Calculations on a Cr dopant on a Ge site (CrGe) in rutile germania (charge +1, spin 1/2, about D2h symmetry, nucleus: Ge with 6 O at 1.87 to 1.96 Å, 3.46 Å from the atom with the most spin, mean of 4 alike) with PBEsol on HSE06 geometries (remark: the isotropic part lacks core polarization) yield an isotropic hyperfine coupling A_iso of the ⁷³Ge nucleus of -4.82 MHz and a ⁷³Ge axial hyperfine parameter b (defined by A∥ = a + 2b) of -0.27 MHz.

Calculations on the breakup of surface-bound HCOOH into adsorbed HCO and OH fragments on the (110) face of molybdenum already carrying 1.8 CH₂CHCHCH₂ per square nanometer (supercell area of 1.12 nm²) with harmonic transition-state theory on RPBE//rev-vdW-DF2 (remark: the layer has a lower arrangement that the search missed) yield a log10(k_1/s⁻¹), forward step, T = 200 °C of 11.9, a log10(k_1/s⁻¹), forward step, T = 300 °C of 12.1, a log10(k_1/s⁻¹), forward step, T = 400 °C of 12.3 and a log10 of the reverse rate coefficient in s⁻¹ per surface site at 300 °C, for unit coverages of the reacting species of -0.6.

With HSE06 on r²SCAN geometries, we obtain for a Zn atom (bonded to 4 O; 2.19 Å from the defect) at an O vacancy holding one H (charge +1; as H on metal; the missing O was bonded to 4 Zn; nearest metals Zn at 1.9 Å, Zn at 1.9 Å, Zn at 1.9 Å, Zn at 2.2 Å and Ga at 3.4 Å) in amorphous InGaZnO_x (In/Ga/Zn molar ratio 5/1/6) (remark: such values missed their lab check; a learned potential made the glass) a C_Q(⁶⁷Zn) of 34.5 MHz.

Calculations on a Mn dopant on a Ga site neighboring an Al dopant on a Ga site (MnGa–AlGa) in wurtzite gallium(III) nitride (No. 186) (q = 0, S = 2, approx. Cs point group) with PBEsol on HSE06 geometries yield an integrated spin density summed over all Al sites of 0.01 electrons, an integrated spin density summed over all Ga sites of 0.14 electrons, an integrated spin density summed over all Mn sites of 3.56 electrons and an integrated spin density summed over all N sites of 0.29 electrons.

With r²SCAN+rVV10 with HSE06 band edges, we obtain for As at an interstitial site (Asᵢ) in Ge₄SeS₃ (No. 2) (ordered compound, μ_i set to the pure elements) (remark: a lower state may be missing; not checked against measurements) a defect formation energy with E_F halfway between the VBM and CBM of 1.50 eV and a lowest-formation-energy charge state at midgap of -1 e.

With r²SCAN ΔSCF on r²SCAN+rVV10 geometries, we obtain for a surface Hf atom (bonded to 4 O and 2 F, and to N of the adsorbate; 1.1 Å below the adsorbate-free surface's top heavy atom) beside intact adsorbed N2 on F-terminated monoclinic HfO₂(001) (7.6 bridging F/nm²) (surface concentration Γ = 0.95 nm⁻²) (remark: its lab check passed, but had no case like this; one of several forms of this termination; the surface is metastable, as it has a lower form; less sure for a transition metal in a compound) a Hf 4f7/2 chemical shift referenced to the substrate's own Hf 4f7/2 line of 0.22 eV, an initial-state contribution to the Hf 4f7/2 core-level shift relative to the substrate peak of -0.11 eV and a relaxation contribution to the Hf 4f7/2 chemical shift with respect to the substrate peak of 0.33 eV.

Calculations on the gas-phase ligand exchange Ni(CH2CHCH2)Cp + Ga(CH3)3 → Ni(CH3)Cp + Ga(CH2CHCH2)(CH3)2 with collision-limit rate theory on ωB97M-V//ωB97X-D3(BJ) (remark: not checked against measurements; no saddle was found, and the real rate may be far lower; part of the path wasn't followed, so the barrier may be higher; one step's saddle wasn't found in DFT; needs a change of spin, so may be far slower) yield a log10 of the upper limit to the high-pressure rate constant (cm³ molecule⁻¹ s⁻¹) for the singlet pathway at 100 °C of -21.7, a log10 of the upper limit to the high-pressure rate constant (cm³ molecule⁻¹ s⁻¹) for the singlet pathway at 200 °C of -18.6, a log10 of the upper limit to the high-pressure rate constant (cm³ molecule⁻¹ s⁻¹) for the singlet pathway at 300 °C of -16.5 and a log10 of the upper limit to the high-pressure rate constant (cm³ molecule⁻¹ s⁻¹) for the singlet pathway at 400 °C of -15.1.

Calculations on an extra Sn atom in hydrogenated amorphous silicon carbide (SiC:H) with 42% H (charge +1, Fermi level at mid-gap, mean over cells' lowest sites) with r2SCAN (remark: not checked against measurements; the glass is a bond-switching model) yield a solution energy referenced to bulk Sn of 3.10 eV and an E_sol (ref. free Sn atom) of -0.03 eV.

With LDA, we obtain for Al-doped ferroelectric ZrO₂ (Pca21, 6.25% cation substitution, 1.56% of O sites vacant for charge compensation) with dopants filling adjacent (001) cation planes one after another (stress-free Zr₃₀Al₂O₆₃ supercell, uniform polarization switching with interchange of the polar and nonpolar layers) (remark: not checked against measurements) an energy barrier for polarization reversal of 34.1 meV per formula unit, an energy difference between the reversed and initial states at fixed dopant positions of 28.9 meV per formula unit and a half of the polarisation reversal 2P_s along the c-axis of 46.9 μC cm⁻².

With binary-encounter-Bethe (BEB) theory on G0W0 levels//ωB97X-D3(BJ), we obtain for gaseous SbF3 (name: antimony trifluoride) (remark: this method missed its lab check) a peak value of the total electron ionisation cross-section Q_ion of 7.02 Å².

Calculations on Ti(CH₃)Cl₃* + H* → TiCl₃* + CH₄* on Al-terminated Al₃Ti(110) with a H precoverage of 17.1 per nm² (supercell area of 1.4 nm²) with optB88-vdW//rev-vdW-DF2 (remark: the same calculation in rev-vdW-DF2 missed its lab check on clean surfaces' barriers; the layer rearranges into a higher form than its reference, and a lower one may exist; the search may have missed a lower arrangement of the layer) yield an energy barrier measured from the isolated adsorbed reactants of 0.68 eV.

Calculations on the reaction Si-H* + InCl3 → Si-InCl2* + HCl (ligand exchange on a hydrogen-ended surface) on Si(100)-(2×1) with a monolayer of hydrogen (one H on every dimerized Si) (cell area 1.18 nm²) with HSE06-D3(BJ)//r²SCAN+rVV10 (remark: not checked against measurements; other bonds change too) yield an overall reaction energy ΔE (isolated reactants → isolated products) of -0.23 eV, a ΔE (separated reactants → adsorbed products, before desorption) of -0.65 eV and a desorption energy E_des of the gaseous product of 0.42 eV.

Calculations on fluorine interstitial defect in amorphous In-Ga-Zn oxide of metal composition In:Ga:Zn = 2:2:1 (site-averaged) with HSE06 (relaxed in HSE06) (remark: a learned potential made the glass; not checked against measurements; a lower hop is often missed; one hop doesn't show how mobile it is) yield a minimum single-hop activation energy for F migration, q = -1 of 0.85 eV.

With PBE0-D3(BJ)//ωB97X-D3(BJ), we obtain for a reaction intermediate along the gas-phase insertion pathway from MoOCl₃ and SiF₂ to MoO(SiClF₂)Cl₂ (doublet, old and new bonds both present) (remark: not checked against measurements) a 298 K enthalpy referenced to the isolated reactants of -122.2 kJ mol⁻¹.

Calculations on randomly placed Zn atoms on Co sites in CoSi2 (Fm-3m) (5.8 per 100 lattice sites, or 17% of the Co sites) with PBEsol yield a density of states at the Fermi level of 0.21 states/(eV atom).

With PBEsol on HSE06 geometries, we obtain for an O dangling bond (backed by one Ge) (charge -1; 5.1 Å into the amorphous GeO2 from the interface; nearest its centre are O at 0.0 Å, Ge at 1.7 Å and O at 2.9 Å) in a stack of Ge(001)–GeO₂ interface (remark: atoms' shifts narrowly missed their lab check; one small model of the interface) a change in initial-state O 1s binding energy caused by the defect at one atom 3.4 Å from its centre of -0.46 eV, a change in initial-state O 1s binding energy caused by the defect at one atom 3.5 Å from its centre of -0.46 eV, a defect-induced ΔE_B(Ge 2p) (initial state, averaged over 2 atoms 3.5 Å from the defect center) of -0.43 eV, a defect-induced ΔE_B(O 1s) (initial state, one atom 3.7 Å from the defect center, lower of 2 distinct values there) of -0.51 eV, a defect-induced O 1s XPS binding energy shift in the initial-state approximation, averaged over the 2 atoms forming the higher-valued of 2 sets located 3.7 Å from the center of the defect of -0.39 eV and a change in initial-state Ge 2p binding energy caused by the defect at one atom 3.8 Å from its centre of -0.44 eV.

With PBEsol ΔSCF on r²SCAN+rVV10 geometries, we obtain for a surface Ni atom (bonded to 4 Si, and to Zr of the adsorbate; 0.1 Å below the adsorbate-free surface's top heavy atom) beside intact adsorbed Zr(NMe2)4 on bare Pnma-NiSi(010) (shortest cell edge along b) (surface concentration Γ = 0.44 nm⁻²) (remark: its lab check passed, but had no case like this; the thin slab distorts; the surface is metastable, as it has a lower form; partly dissociated, with a bond stretched by over 18%; its calibration, in a metal, may not carry over) a Ni 2p3/2 core-level binding energy (CLBE, Fermi-level reference, aligned to one measured peak) of 853.06 eV.

With r2SCAN, we obtain for VN (Fm-3m) (in shear on (111) along [11-2], other stresses relaxed) (remark: in r2SCAN the structure is unstable, or nearly so, even before it's strained) a shear stress (true) at 42% applied shear strain of 48.9 GPa, a shear stress (true) at 45.5% applied shear strain of 50.4 GPa, a shear stress (true) at 49% applied shear strain of 51.5 GPa, a shear stress (true) at 52.5% applied shear strain of 51.3 GPa, a shear stress (true) at 56% applied shear strain of 50.5 GPa and a shear stress (true) at 59.5% applied shear strain of 48.9 GPa.

With HSE06, we obtain for a N dopant on an O site (NO) in sapphire (aluminum oxide) (total magnetic moment 1 μB for q = 0 and 0 μB for q = -1) a (-1/0) charge transition level above the VBM of 2.93 eV and a (-1/0) charge transition level below the CBM of 5.18 eV.

Calculations on Zn substituting for Cu at the Σ5 (310)[001] symmetric tilt grain boundary in θ-CuAl2 (2.2 solute atoms per nm²) with r2SCAN (remark: may include another fault beside the boundary; the solute's site lies off the boundary plane) yield a nearest-neighbor Zn-Cu distance (shortest) of 2.35 Å, a nearest-neighbor Zn-Al distance (shortest) of 2.49 Å, a QTAIM (Bader) atomic charge of the Zn solute of -1.26 e and an additional expansion perpendicular to the boundary plane vs. the clean boundary of 0.07 Å.

With PBEsol on r²SCAN geometries, we obtain for the recoil ejection of Ir from the surface of pristine Ir(100) (out-of-plane outward kick to the highest-lying Ir, surface bonds 8 Ir-Ir, 1.18 nm² cell, T 0 K) (remark: the same calculation in r2SCAN missed its lab check on differences between elements' cohesive energies) an energy to remove a neutral Ir atom to infinity without relaxation of 9.45 eV.

With r2SCAN, we obtain for a substitutional S dopant neighboring a substitutional Bi dopant (SGe–BiGe) in diamond-cubic germanium (No. 227) (at the measured lattice, charge +1, atom: Ge with 1 S at 2.40 Å and 3 Ge at 2.44 to 2.47 Å, 2.4 Å from the defect) a Ge Bader charge q (ground state) of 0.24 e and a shift in the QTAIM atomic charge of Ge from its value in the defect-free crystal of 0.24 e.

Calculations on the band of the S-H stretch of SH bonded to Hf (one mode per cell) at the reacting site after the step O-Hf(OMe)3* + H2S → O-Hf(OMe)2(SH)* + MeOH (earlier: Hf(OMe)4 monomer binds at O-H and loses OMe as MeOH) on Q³ α-cristobalite SiO₂(101) surface (4.9 SiOH nm⁻²) (1.6 nm² surface cell) with PBEsol (remark: the product may have lower forms) yield a mean internuclear distance r of the bonds taking part in the stretch of 1.355 Å.

With one-shot HSE06 on r²SCAN+rVV10 orbitals and geometries, we obtain for a vacuum-separated ZrO₂ (100) slab containing 6 cation planes and constructed from the non-centrosymmetric orthorhombic structure (space group Pca2_1) (polar axis along c, 1 O replaced by NH on each surface per 26 Å² cell) (remark: not checked against measurements; the bare film is only metastable) a reaction energy relative to the bare film per O replaced by NH, with NH₃ consumed and H₂O released (negative if favorable) of 1.065 eV.

With LAK on r²SCAN geometries, we obtain for an O atom (bonded to 3 In; to 4 In without the defect; 2.88 Å from the defect) at an O vacancy holding two H (charge 0; as two H on metals; the missing O was bonded to 2 In and 1 Zn; nearest metals Zn at 2.0 Å, In at 2.2 Å, In at 2.5 Å, Zn at 2.7 Å and In at 3.5 Å) in amorphous oxide of In and Zn in the atomic ratio 5:1 (remark: such values missed their lab check; a learned potential made the glass; includes a lasting rearrangement of the glass) a ¹⁷O quadrupole coupling C_Q (eQV_zz/h) of 2.82 MHz.

Calculations on the cleavage of the Al–N bond by HF in water for the AlCl₂(H₂O)-NH₂ cluster model of AlN (microsolvated by 3 extra waters, 1 mol/L etchant, metal binds the entering ligand first) with r²SCAN-D4/SMD//B3LYP-D4 (remark: this method missed its lab check; the change with temperature is unreliable; the metal has fewer neighbors than in many solids, so may react far more easily than its film; the metal may hold too few waters; ωB97M-V's barriers on metals are below measured ones) yield a common logarithm of the transition-state theory (TST) rate per bond per second in 1 molar etchant at 80 °C of 4.3.

Calculations on AlH₃(N(CH₃)₃)* → AlH₃* + N(CH₃)₃* on Ru(0001) precovered with 11.8 F per nm² (supercell area of 1.02 nm²) with harmonic transition-state theory on r²SCAN+rVV10//rev-vdW-DF2 (remark: the same calculation in rev-vdW-DF2 missed its lab check on clean surfaces' barriers; any barrier to entering the layer is left out; only an estimate, as no saddle converged; may be too fast, as any rise to the separated fragments isn't counted) yield a log₁₀ of the reaction probability per gas-surface collision at 300 °C, without blocking by the layer of 0.0.

Calculations on a Co dopant on a Ti site (CoTi) in rutile titania (No. 136) (charge +2, spin 3/2, about Cs symmetry, nucleus: Ti with 6 O at 1.82 to 2.17 Å, 2.17 Å from the atom with the most spin) with HSE06 (remark: hardly checked against measurements for such a metal; a lower, rearranged state exists) yield an A_iso(⁴⁷Ti) of 1.94 MHz and a ⁴⁷Ti anisotropic hyperfine coupling b (A∥ = a + 2b) of -0.07 MHz.

With ωB97M-V/SMD//B3LYP-D4, we obtain for the first intermediate species in the splitting of the Si–Ge linkage of SiF₃–Ge(SiH₃)₃ (a molecular cluster model of SiGe) by HF attack in water (3 further explicit waters, etchant at 1 mol/L, associative path; at this point: adduct) a Wiberg bond index (WBI) for the Si-Ge bond to the departing group of 0.86, an IAO charge on the central Si atom of 1.75 e and an intrinsic atomic orbital (IAO) charge of the departing germanium of -0.39 e.

Calculations on a Sc dopant on an Al site neighboring a Be dopant on an Al site (ScAl–BeAl) in wurtzite aluminum nitride (charge 0, spin 1/2, about C1 symmetry, nucleus: Al with 4 N at 1.87 to 1.90 Å, 1.88 Å from the atom with the most spin, the lower in isotropic coupling's size of 2 such) with PBEsol on HSE06 geometries yield a ²⁷Al nuclear quadrupole coupling constant (NQCC) of 4.80 MHz and a net spin within the atom's Voronoi cell of 0.001 electrons.

Calculations on a vacancy on the Ga sublattice neighboring a F dopant on an O site (VGa–FO) in monoclinic gallium(III) oxide (with the Ga site 4-coordinated by O (⟨d⟩ = 1.84 Å) and the O site 3-coordinated by Ga (⟨d⟩ = 1.91 Å), net spin moment 1 μ_B at q = -1, 0 μ_B at q = -2, q = -2 metastable) with HISS (remark: such values missed their lab check) yield a vertical emission energy for recombination of a conduction band electron with the defect in charge state -1 of 1.05 eV and a vertical photoionisation energy for electron release from charge state -2 of 3.88 eV.

Calculations on a C atom (bonded to 3 H and N; one of 6 alike) of intact adsorbed As(NMe2)3 on bare Cu(111) surface (surface concentration Γ = 1.14 nm⁻²) with r²SCAN ΔSCF on r²SCAN+rVV10 geometries (remark: its lab check passed, but had no case like this; the hole is probably overscreened in this small cell) yield a C 1s core-level binding energy (CLBE, Fermi-level reference, aligned to one measured peak) of 285.79 eV.